Simulation summary

vdW-DF3-opt2 gives Nb2O5 (C2/m) a calculated Eg of 2.44 eV. When Nb2O5 (phase not stated) is measured, the band gap is 3.49 eV.
DD-RSH-CAM gives ordered Ga0.5Al0.5N (Pmc21, no. 26) (ε_biax = -3% in the (001) plane) a calculated Eg of 5.18 eV.
v2-sregTM gives CdPb2S3 (Immm) (+1.6% biaxial strain in the (001) plane, other dimensions held) a calculated Eg of 0.83 eV.
HSE06 hybrid DFT predicts that BePbPAs (I212121, no. 24) has a calculated Eg of 0.43 eV.
DFT-LDA gives cubic NiP2 (Pa-3, no. 205) a calculated Eg of 0.00 eV. In experiments on NiP2 (monoclinic, C2/c), the band gap is 0.5 eV (polycrystal, thermal gap extrapolated to 0 K, resistivity vs temperature).
DD-RSH-CAM predicts that ScInCl4Br2 (C2, no. 5) has a calculated Eg of 5.91 eV.
MS-PBEl predicts that Hg5SeTe4 (R3m) has a calculated Eg of 0.00 eV.
r2SCAN meta-GGA gives CsIn4Br5 (I4/m, no. 87) (same cell size and shape as CsIn4I5) a calculated Eg of 2.60 eV.
SG4 predicts that ordered In0.5Ga0.5P0.5Sb0.5 (R3m, no. 160) has a calculated Eg of 0.00 eV.
DFT-LDA predicts that Hf2Ti3ZrN6 (P-3m1, no. 164) has a calculated Eg of 0.00 eV.
r2SCAN meta-GGA gives CrZrWN3 (P3m1, no. 156) a calculated Eg of 0.00 eV.
PBE0 gives ordered In0.8Ga0.2As0.2Sb0.8 (Imm2, no. 44) (at p = 6 GPa) a calculated Eg of 1.27 eV.
HSE06 hybrid DFT gives Mg2La2Pd (I4/mmm, no. 139) a calculated Eg of 0.00 eV.
DFT (PBEsol) predicts that In2STe2 (Imm2, no. 44) has a calculated Eg of 0.87 eV.
PBEsol+DMFT predicts that W2VB4 (Immm, no. 71) has a calculated Eg of 0.00 eV.
HSE06 hybrid DFT gives Cu2Te2S (C2/m) (+1.5% biaxial strain in the (001) plane) a calculated Eg of 0.00 eV.
HSE06 hybrid DFT gives V4ZnC2Sb (P-6m2) a calculated Eg of 0.00 eV.
HSE03 predicts that BeHg2Zn2Se5 (I-4m2, no. 119) has a calculated Eg of 1.19 eV.
DSH predicts that BaMgZrSe4 (P4/nbm, no. 125) (+2.4% biaxial strain in (001), no Poisson relaxation) has a calculated Eg of 4.22 eV.
DFT-LDA predicts that VAu4 (I4/mmm) has a calculated Eg of 0.00 eV.
HSE06 hybrid DFT gives Ta4NbMoC3 (P3m1) a calculated Eg of 0.00 eV.
HSE06 hybrid DFT predicts that LaMg2Zn2 (C2/m, no. 12) (remark: doubtful: it relaxed to a cell whose proportions differ from the given one's by over 8%) has a calculated Eg of 0.00 eV.
HSE06 hybrid DFT predicts that TaNbSi2C4 (P3m1) (-4.5% biaxial strain in the (10-10) plane, other dimensions held) has a calculated Eg of 0.00 eV.
HSE03 gives Ni2B (I4/mcm, no. 140) (ε_biax = +2% in the (001) plane) a calculated Eg of 0.00 eV. As measured, unstrained Ni2B (I4/mcm) has a band gap of 0 eV (metallic, no gap).
HSE06 hybrid DFT predicts that NaLi2Au3C6 (R32, no. 155) has a calculated Eg of 2.31 eV.
HISS predicts that Ga3B4P7 (I-4m2, no. 119) (ε_biax = -2% in the (100) plane) has a calculated Eg of 1.03 eV.
DFT (PBEsol) predicts that D022 NbNi3 (uniaxial [001] strain of -1%) has a calculated Eg of 0.00 eV.
GW (G0W0@r²SCAN) gives ScSi2TaO8 (I-4m2) a calculated Eg of 5.70 eV.
HSE06 hybrid DFT predicts that alpha-Ga2O3 (R-3c) has a calculated Eg of 4.55 eV. In experiments on it, the band gap is 5.1 eV (α, corundum).
PBEsol+D3 predicts that NaAgCaSnS4 (I-4) has a calculated Eg of 1.56 eV.
HSE12s gives ordered AlP0.25As0.5Sb0.25 (R3m, no. 160) (at p = 1.5 GPa) a calculated Eg of 0.92 eV.
r²SCAN+rVV10 predicts that Ba2IrH5 (I4mm, no. 107) has a calculated Eg of 0.43 eV.